DFT results

## amorphous InGaZnO4 of low density (5.24 g/cm³), O atom (bonded to 2 Ga and 2 Zn; 3.98 Å from the defect) at interstitial H (charge -1; as a hydroxyl; nearest metals In at 2.4 Å, In at 2.5 Å, Zn at 2.6 Å, Zn at 2.8 Å and Ga at 3.1 Å)
DFT-r2SCAN results
remark: such values missed their lab check; a learned potential made the glass; metals trap two of the electrons, and in HSE06 such forms are almost never as stable as charge +1; includes a lasting rearrangement of the glass
quadrupole coupling C_Q of ¹⁷O: 2.65 MHz
field-gradient asymmetry η: 0.56